DFT results

Task: estimate the PBEsol result for a (001)-cut slab of Mn₃Co₂ (film thickness ca. 9 Å, Miller–Bravais indices {11-21} in the hexagonal parent, Fe substitution at the outermost Co positions) (remark: doubtful).
Answer: magnetic moment 0.48 μB/atom

Task: estimate the PBEsol result for the (112̄0) face of trigonal FeCo₆Pd [P3m1, no. 156] (6.3 Å thick layer).
Answer: magnetic moment 1.69 μB/atom

Q: What does PBEsol give for the (101) face of tetragonal SmB₂C₂ [P4/mbm, no. 127] (6.1 Å thick layer)?
A: The magnetic moment is 1.17 μB/atom.

Task: estimate the LDA+U result for PuOF [P4/nmm].
Answer: magnetic moment 1.67 μB/atom